Computed values

PBE+D3(BJ) predicts that ordered HfSe1.25Te0.75 (Cm) (Cm site ordering, fraction of unlike pairs = 50%) has a relative energy taking the Cm atomic ordering with 33% unlike-species pairs as zero of 3.613 meV per atom.
revPBE+D3(BJ) predicts that ordered Ga0.75Al0.25N (Cm) (Cm site ordering, fraction of unlike pairs = 42%) (remark: doubtful: it includes the strain energy of another functional's geometry) has a relative energy taking the Cm atomic ordering with 33% unlike-species pairs as zero of -2.843 meV per atom.
GFN1-xTB (tight binding) gives ordered Sn0.125Si0.375Ge0.5 (Cm) (Cm site ordering, fraction of unlike pairs = 38%) a relative energy taking the Cm atomic ordering with 33% unlike-species pairs as zero of -3.491 meV per atom.
PET-OMAD-S (machine-learned potential) gives CdHgZn3Te5 (Cm) (Cm order with 67% unlike pairs) a relative energy taking the Cm atomic ordering with 33% unlike-species pairs as zero of -0.089 meV per atom.
PBE+D3 predicts that ordered SnS1.25Se0.75 (Cm) (Cm site ordering, fraction of unlike pairs = 46%) (remark: doubtful: it includes the strain energy of another functional's geometry) has a relative energy taking the Cm atomic ordering with 33% unlike-species pairs as zero of -4.588 meV per atom.